Calculated properties

At the PBEsol on r²SCAN+rVV10 geometries level, a shorted metal-ferroelectric-metal structure of Pca2_1 ZrO₂(001) with W(110) as top and bottom electrodes (8 cation planes thick, bcc W strained to fit the film, abrupt single-domain model, polarization counted from cubic fluorite, with 1 O removed for each outermost cation at its top interface, polarized toward the top interface) (remark: not checked against measurements) shows an electric field in the film perpendicular to the interfaces (positive in the polarisation direction) of -4.4 MV/cm.
According to PBEsol on r²SCAN+rVV10 geometries, a zero-bias junction of FE Hf₀.₅Zr₀.₅O₂(001) (Pca2_1) with V-terminated VN(111) on both sides (8 cation layers, ordered alloy, rock-salt VN strained to match the film, abrupt interfaces, single domain, polarization referenced to cubic fluorite) (remark: not checked against measurements) has an electric field in the film perpendicular to the interfaces (positive in the polarisation direction) of 2.6 MV/cm.
At the r²SCAN+rVV10 level, a wurtzite Al₀.₆₇Sc₀.₃₃N(0001) thin-film capacitor with its top and bottom Mo(110) electrodes shorted together (8 cation planes thick, ordered alloy with zigzag chains of the rarer cation, bcc Mo strained to fit the film, abrupt single-domain model, with Hf in place of all the outermost cations at its top interface, polarized away from the top interface) (remark: not checked against measurements) shows an electric field in the film perpendicular to the interfaces (positive in the polarisation direction) of 2.7 MV/cm.
At the PBEsol on r²SCAN+rVV10 geometries level, a zero-bias junction of FE ZrO₂(001) (Pca2_1) with Ti-terminated TiN(111) on both sides (8 cation planes thick, rock-salt TiN strained to fit the film, abrupt single-domain model, polarization counted from cubic fluorite, with 1/2 H added for each outermost cation at its top interface, polarized away from the top interface) (remark: not checked against measurements; a band edge is near the Fermi level in r2SCAN+rVV10, so carriers may spill into the film) shows an electric field in the film perpendicular to the interfaces (positive in the polarisation direction) of -2.0 MV/cm.
According to TASK on r²SCAN+rVV10 geometries, polar o-Hf₀.₅Zr₀.₅O₂(001) (space group Pca2_1) between ZrN(001) electrodes in short circuit (8 cation layers, ordered alloy, rock-salt ZrN strained to match the film, abrupt interfaces, single domain, polarization referenced to cubic fluorite) (remark: not checked against measurements) has an electric field in the film perpendicular to the interfaces (positive in the polarisation direction) of -0.1 MV/cm.
According to LDA on r²SCAN+rVV10 geometries, a shorted capacitor of wurtzite Zn0.67Mg0.33O (0001) between N-ended MoN(0001) electrodes (8 cation planes thick, ordered alloy with zigzag chains of the rarer cation, NiAs-type MoN strained to fit the film, abrupt single-domain model) (remark: not checked against measurements; an electrode reconstructed; carriers spilled into the film in r2SCAN+rVV10, so barriers and fields reflect a pinned band edge, not the interface) has an electric field in the film perpendicular to the interfaces (positive in the polarisation direction) of -3.0 MV/cm.
At the LDA on r²SCAN+rVV10 geometries level, a shorted capacitor of polar (Pca21) Hf0.5Zr0.5O2 (001) between Si-ended CoSi2(001) electrodes (8 cation planes thick, ordered alloy, fluorite-type CoSi2 strained to fit the film, abrupt single-domain model, polarization counted from cubic fluorite) (remark: not checked against measurements; the electrode is strained by up to 5.1%) shows an electric field in the film perpendicular to the interfaces (positive in the polarisation direction) of 0.0 MV/cm.
According to TASK on r²SCAN+rVV10 geometries, a shorted metal-ferroelectric-metal structure of Pca2_1 ZrO₂(001) with Mo(110) as top and bottom electrodes (8 cation planes thick, bcc Mo strained to fit the film, abrupt single-domain model, polarization counted from cubic fluorite, with 1/2 O added for each outermost cation at its top interface, polarized toward the top interface) (remark: not checked against measurements) has an electric field in the film perpendicular to the interfaces (positive in the polarisation direction) of -0.2 MV/cm.
According to LDA on r²SCAN+rVV10 geometries, a shorted metal-ferroelectric-metal structure of Pca2_1 Hf₀.₅Zr₀.₅O₂(001) with W(110) as top and bottom electrodes (8 cation planes thick, ordered alloy, bcc W strained to fit the film, abrupt single-domain model, polarization counted from cubic fluorite, with Ti in place of all the outermost cations at its top interface, polarized away from the top interface) (remark: not checked against measurements) has an electric field in the film perpendicular to the interfaces (positive in the polarisation direction) of 1.1 MV/cm.
At the PBEsol on r²SCAN+rVV10 geometries level, a shorted capacitor of polar (Pca21) Hf0.5Zr0.5O2 (001) between Ta-ended TaN(111) electrodes (8 cation planes thick, ordered alloy, rock-salt TaN strained to fit the film, abrupt single-domain model, polarization counted from cubic fluorite, with 1/2 F added for each outermost cation at its top interface, polarized toward the top interface) (remark: not checked against measurements; an electrode reconstructed) shows an electric field in the film perpendicular to the interfaces (positive in the polarisation direction) of -0.6 MV/cm.
At the PBEsol in Quantum ESPRESSO on r²SCAN+rVV10 geometries level, a shorted capacitor of polar (Pca21) ZrO2 (001) between Mo-ended MoN(0001) electrodes (8 cation planes thick, NiAs-type MoN strained to fit the film, abrupt single-domain model, polarization counted from cubic fluorite) (remark: not checked against measurements; the electrode is strained by up to 7.6%) shows an electric field in the film perpendicular to the interfaces (positive in the polarisation direction) of 5.0 MV/cm.
According to PBEsol on r²SCAN+rVV10 geometries, a tetragonal P4mm BaTiO₃(001) ferroelectric capacitor with Pt(001) electrodes under short-circuit boundary conditions (17 cation planes, BaO-terminated, fcc Pt strained to the film, abrupt single-domain model, Ca in place of all the outermost cations at the top interface, polarized away from the top interface) (remark: not checked against measurements) has an electric field in the film perpendicular to the interfaces (positive in the polarisation direction) of 0.6 MV/cm.